With mBEEF, we obtain for InBi in P4/nmm (+2.4% biaxial strain in the (110) plane, other dimensions held) (remark: doubtful) an energy relative to the unstrained cell of 6.210 meV/atom.